PET-OMat-S (machine-learned potential) gives zinc-blende GaAs in F-43m a Voigt–Reuss–Hill shear modulus of 38.34 GPa, an aggregate Young's modulus Y (VRH) of 94.52 GPa and a ΔE relative to the WZ phase of -3.94 meV atom⁻¹. Experimentally, it has a shear modulus of 46.6 GPa and a Young's modulus of 120 GPa (zincblende).
PW91 gives HfTa4N5 in I4/mmm (at 3 GPa) a near-Fermi-level density of states (DOS, window half-width ≈ 0.2 eV) of 0.330 states/eV per atom.
PBE gives AgCuIn in I4mm (-0.5% uniaxial strain along [001]) a calculated band gap of 0.00 eV.
SevenNet-0 (machine-learned potential) predicts that Sc2InGaO6 in R32 (R32 order with 100% unlike pairs) has a volume of 11.8 Å^3/atom.
PET-OMat-S (machine-learned potential) gives Al2Ni2CoTi in #38 a bulk modulus B_0 of 157 GPa.
HSE06@PBE gives BaTlSiH in P3m1 a calculated lowest direct band-gap energy E_dir of 0.376 eV.
r2SCAN predicts that TiSiC2 in #115 has a m_e* of 0.52 m₀.
optB88-vdW predicts that HfZr3S8 in P-42m (at 1.5 GPa) has a calculated band gap of 0.96 eV.
PET-OMat-S (machine-learned potential) predicts that NbTaLi2O6 in #12 (+2.4% uniaxial strain along [100], other dimensions held) has a total energy per atom referenced to zero strain of 3.800 meV atom⁻¹ and a σ (uniaxial, tension positive) of 3.907 GPa.
LDA gives SnScSe2I in #119 a Debye temperature (elastic) of 173.3 K.
PBE gives Ni6CoMn in #123 (-1.5% uniaxial strain along [001]) a near-Fermi-level density of states (DOS, window half-width ≈ 0.2 eV) of 1.167 states/eV per atom, a degree of spin polarisation around E_F of -66.33 %, a maximum atom-resolved spin moment of 3.369 μ_B, a total energy per atom referenced to zero strain of 1.104 meV atom⁻¹ and a σ (uniaxial, tension positive) of -2.286 GPa.
LDA predicts that Zr2PbBaO6 in #25 (-3.6% uniaxial strain along [100]) has a m_e* of 0.68 m₀.
GW (G0W0 from PBE) gives wurtzite AlAs (+2% biaxial strain in the (0001) plane) a calculated band gap of 2.02 eV. In experiments on unstrained AlAs (zincblende, F-43m), the band gap is 2.13 eV (300 K).
r2SCAN predicts that Fe2CuF6 in #136 has a net spin moment of 0.00 Bohr magnetons per atom.
PBEsol gives ordered ZnS0.6Te0.4 in #160 (-2% uniaxial strain along [11-20]) a total energy per atom referenced to zero strain of 2.716 meV atom⁻¹ and a σ (uniaxial, tension positive) of -1.649 GPa.
PBE predicts that CrNaCs2F6 in #225 has a bulk modulus B_0 of 36 GPa.